Calculated properties

Hf$_{2}$Pd$_{2}$Cu$_{2}$InGa [P$\bar{4}$m2, No. 115], neutral vacant gallium site, 32-atom host supercell
functional: HSE06 hybrid DFT
D(E) averaged from about 0.4 eV below to about 0.4 eV above E$_{F}$: 0.312 states/eV per atom

Ta5Mo3 [P4/mmm]
functional: rMS-RPBEl
D(E) averaged from about 0.4 eV below to about 0.4 eV above E$_{F}$: 0.912 states/eV per atom

Zr2NiAl8 [P4/mmm], neutral Zr vacancy, 33-atom cell
functional: r²SCAN+SOC
D(E) averaged from about 0.4 eV below to about 0.4 eV above E$_{F}$: 0.321 states/eV per atom

Ta2Co3Si [P63/mmc], Ga substituting for Si, 1 in 6
functional: OFR2
D(E) averaged from about 0.4 eV below to about 0.4 eV above E$_{F}$: 1.022 states/eV per atom

MgSc$_{4}$C$_{2}$S [P$\bar{6}$m2, No. 187], neutral antisite sulfur on the carbon sublattice, 32-atom host supercell
functional: r²SCAN+rVV10
D(E) averaged from about 0.4 eV below to about 0.4 eV above E$_{F}$: 0.485 states/eV per atom

Pd5CuSn2 [Pbam], neutral Pd vacancy (site 1 of 3), 32-atom cell
functional: HSE06 hybrid DFT
D(E) averaged from about 0.4 eV below to about 0.4 eV above E$_{F}$: 0.298 states/eV per atom

MgNi$_{2}$AsO$_{6}$ [R3, No. 146]
functional: r2SCAN meta-GGA
D(E) averaged from about 0.4 eV below to about 0.4 eV above E$_{F}$: 0.224 states/eV per atom
degree of spin polarisation around E$_{F}$: 99.67 %
maximum local spin moment: 1.472 μ_B

Ti$_{4}$AuC$_{2}$Sb [P$\bar{6}$m2, No. 187], neutral antisite gold on the antimony sublattice, 32-atom host supercell
functional: r²SCAN+SOC
D(E) averaged from about 0.4 eV below to about 0.4 eV above E$_{F}$: 0.571 states/eV per atom

W2NiB2 [Immm], Al substituting for B, 1 in 14
functional: SOGGA11
D(E) averaged from about 0.4 eV below to about 0.4 eV above E$_{F}$: 0.335 states/eV per atom

Zr$_{2}$IrCo [P4/mmm, No. 123], titanium-for-zirconium substitution, 1 of 16 replaced
functional: DFT (PBEsol)
remark: not the ground state
D(E) averaged from about 0.4 eV below to about 0.4 eV above E$_{F}$: 0.915 states/eV per atom
degree of spin polarisation around E$_{F}$: -1.05 %
total spin magnetic moment of the cell: 9.664 μ_B
maximum local spin moment: 1.144 μ_B

NaLiRu$_{2}$O$_{4}$ [Fdd2, No. 43]
functional: r2SCAN meta-GGA
D(E) averaged from about 0.4 eV below to about 0.4 eV above E$_{F}$: 0.467 states/eV per atom
ΔE$_{mix}$ vs. Pnnm LiRuO$_{2}$ and Pnnm NaRuO$_{2}$: 3.769 meV per atom

VSnO$_{2}$ [R$\bar{3}$m, No. 166]
functional: DFT-LDA
D(E) averaged from about 0.4 eV below to about 0.4 eV above E$_{F}$: 0.742 states/eV per atom
degree of spin polarisation around E$_{F}$: 77.70 %
maximum local spin moment: 1.561 μ_B